| Crystal | Space group | Functional | Remark | Energy of mixing from SrSnO3 and PbSnO3 in the I4/mcm structure [meV/atom] |
|---|---|---|---|---|
| tetragonal Sn2PbSrO6 | I-42m | PBEsol | doubtful: the cell and its end members may not have kept one structure | -2.386 |